Simulation summary

* ClF3/NH-terminated TiN(111), NH filling the next N layer, coverage 1.08 per nm², reacted: split into F2Cl (on Ti) and F (on Ti), 1 Cl-F bond opened: r²SCAN+rVV10 (remark: an idealized termination) adsorbate Bader charge (all original atoms) -1.48 e, ΔΦ_ads 2.20 eV